First-principles data

Within r2SCAN+rVV10, R-3m PdCoO2(0001) on Pnma YScO3(110) (remark: this method failed a lab check: work of separation) is found to have a work of separation per unit area of 1.95 J/m^2.

P6/mmm ZrB2(11-20) on Pca21 HfO2(100) was studied in r2SCAN+rVV10 (remark: this method failed a lab check: work of separation), where its work of separation per unit area equals 2.31 J/m^2.

a PrHg(110) [Pm-3m]/MnF₂(100) [P4₂/mnm] junction was studied in r2SCAN+rVV10 (remark: this method failed a lab check: work of separation), where its work of separation per unit area equals 1.14 J/m^2.

an As₂Te₃(001) [C2/m]/Cu₂CdGeS₄(010) [Pmn2₁] junction was studied in r2SCAN+rVV10, where its work of separation per unit area equals 0.28 J/m^2, its shortest film–substrate distance equals 2.46 Å and its interface dipole (ID) equals -0.08 eV.